Simulation summary

r2SCAN meta-GGA predicts that triclinic CaMg3Ti4N8 (calcium magnesium titanium nitride) [#1] has a volumetric mass density of 3.349 g/cm^3, a mean distance to the closest neighbouring atom of 1.970 Å, an a-axis lattice constant of 5.106 Å, a unit cell dimension b of 5.840 Å, a c-axis length of 6.926 Å and an average distance from the Ca site to its 4 nearest neighbors of 2.325 Å.
DFT (PBEsol) predicts that trigonal In4Sb (indium antimonide) [#164] has a volumetric mass density of 7.521 g/cm^3, a mean distance to the closest neighbouring atom of 3.275 Å, an a-axis lattice constant of 3.275 Å, a c-axis length of 13.81 Å and an average distance from the Sb site to its 12 nearest neighbors of 3.308 Å.
HSE06 hybrid DFT predicts that orthorhombic BAl3P4 [#38] has a volumetric mass density of 2.470 g/cm^3, a mean distance to the closest neighbouring atom of 2.180 Å, an a-axis lattice constant of 3.685 Å, a unit cell dimension b of 7.431 Å, a c-axis length of 10.59 Å and an average distance from the B site to its 4 nearest neighbors of 2.109 Å.
r2SCAN meta-GGA gives monoclinic Fe2V2O7 (iron vanadium oxide) [#15] a volumetric mass density of 3.737 g/cm^3, a mean distance to the closest neighbouring atom of 1.759 Å, an a-axis lattice constant of 7.348 Å, a unit cell dimension b of 8.149 Å, a c-axis length of 10.25 Å and a β (conventional cell) of 109.5 deg.
DFT (PBEsol) gives cubic Os2CoGe (osmium cobalt germanide) [#216] a volumetric mass density of 15.89 g/cm^3, a mean distance to the closest neighbouring atom of 2.590 Å, an a-axis lattice constant of 5.981 Å and an average distance from the Os site to its 8 nearest neighbors of 2.590 Å.
r2SCAN meta-GGA predicts that TaPt2Cu [P4/mmm] has a volumetric mass density of 17.73 g/cm^3, a mean distance to the closest neighbouring atom of 2.692 Å, an a-axis lattice constant of 2.852 Å, a c-axis length of 7.310 Å and an average distance from the Pt site to its 12 nearest neighbors of 2.765 Å.
r2SCAN meta-GGA gives rhombohedral intermetallic BaCa2Cu2Al2 [#166] a volumetric mass density of 3.413 g/cm^3, a mean distance to the closest neighbouring atom of 2.848 Å, an a-axis lattice constant of 4.417 Å, a c-axis length of 34.43 Å and an average distance from the Al site to its 3 nearest neighbors of 2.550 Å.
r2SCAN meta-GGA predicts that rhombohedral MgLa2MoO6 (magnesium lanthanum molybdenum oxide) [#148] has a volumetric mass density of 6.544 g/cm^3, a mean distance to the closest neighbouring atom of 2.100 Å, an a-axis lattice constant of 5.680 Å, a c-axis length of 13.46 Å and an average distance from the Mo site to its 6 nearest neighbors of 2.024 Å.